First-principles data

Task: estimate the HSE06 result for a Cu-for-Nb substitution in ferroelectric LiNbO3 (remark: this charge state isn't settled).
Answer: r_min(Cu–O), charge state q = +4 1.81 Å and copper displacement from the lattice site in the +4 charge state 0.88 Å

Task: estimate the r2SCAN result for an interstitial Cu atom in LiNbO3-type LiTaO3 (remark: the guest may have taken a host atom's site).
Answer: r_min(Cu–O), charge state q = +3 2.00 Å, r_min(Cu–O), charge state q = +2 1.97 Å and r_min(Cu–O), charge state q = +1 1.96 Å